Simulation summary

[PBE] cobalt metaphosphate (C2/c): mean bond length between the Co site and its 4 nearest neighbours = 2.054 Å